First-principles data

gaseous TaI2, name: tantalum diiodide
functional: binary-encounter-Bethe (BEB) theory on Hartree-Fock orbitals with an ωB97M-V threshold
remark: not checked against measurements; Hartree-Fock's electronic state may differ from DFT's; a ground state's spin is unsure
⟨σ_ion v⟩ for Maxwellian electrons at kT_e = 2 eV: 1.4e-15 m³/s
⟨σ_ion v⟩ for Maxwellian electrons at kT_e = 3 eV: 8.3e-15 m³/s
⟨σ_ion v⟩ for Maxwellian electrons at kT_e = 5 eV: 4.1e-14 m³/s
⟨σ_ion v⟩ for Maxwellian electrons at kT_e = 10 eV: 1.6e-13 m³/s

gaseous AlI, name: aluminium monoiodide
functional: binary-encounter-Bethe (BEB) theory on Hartree-Fock orbitals with an ωB97M-V threshold
remark: not checked against measurements
⟨σ_ion v⟩ for Maxwellian electrons at kT_e = 2 eV: 7.8e-16 m³/s
⟨σ_ion v⟩ for Maxwellian electrons at kT_e = 3 eV: 4.9e-15 m³/s
⟨σ_ion v⟩ for Maxwellian electrons at kT_e = 5 eV: 2.5e-14 m³/s
⟨σ_ion v⟩ for Maxwellian electrons at kT_e = 10 eV: 9.5e-14 m³/s

gaseous Sn(OtBu)2, name: bis(tert-butoxo)tin
functional: binary-encounter-Bethe (BEB) theory on Hartree-Fock orbitals with an ωB97M-V threshold
remark: not checked against measurements
⟨σ_ion v⟩ for Maxwellian electrons at kT_e = 2 eV: 5.3e-16 m³/s
⟨σ_ion v⟩ for Maxwellian electrons at kT_e = 3 eV: 4.5e-15 m³/s
⟨σ_ion v⟩ for Maxwellian electrons at kT_e = 5 eV: 3.1e-14 m³/s
⟨σ_ion v⟩ for Maxwellian electrons at kT_e = 10 eV: 1.8e-13 m³/s

gaseous TiH2F, name: fluorodihydridotitanium
functional: binary-encounter-Bethe (BEB) theory on Hartree-Fock orbitals with an ωB97M-V threshold
remark: not checked against measurements; Hartree-Fock's electronic state may differ from DFT's; an electronic state is unsure
⟨σ_ion v⟩ for Maxwellian electrons at kT_e = 2 eV: 1.7e-16 m³/s
⟨σ_ion v⟩ for Maxwellian electrons at kT_e = 3 eV: 1.3e-15 m³/s
⟨σ_ion v⟩ for Maxwellian electrons at kT_e = 5 eV: 7.7e-15 m³/s
⟨σ_ion v⟩ for Maxwellian electrons at kT_e = 10 eV: 3.8e-14 m³/s